First-principles data

When Ir₃Ni₄ [Imm2, no. 44] is calculated with r²SCAN, the near-Fermi-level density of states (DOS, window half-width ≈ 0.2 eV) is 1.162 states/eV per atom, the spin polarization near the Fermi level is -28.71 % and the maximum atom-resolved spin moment is 0.865 Bohr magnetons.